Simulation summary

With DFT-PBEsol, we obtain for FeF2 (P42/mnm) a ΘD (elastic) of 405.2 K. Experiment gives it a Debye temperature of 298 K (powder, bulk sample, from Mössbauer data, Mössbauer spectroscopy).
With WC, we obtain for NbZr3O8 (Pmm2) (remark: doubtful) a density of states N(E) averaged over approximately EF ± 0.4 eV of 0.297 states/eV per atom.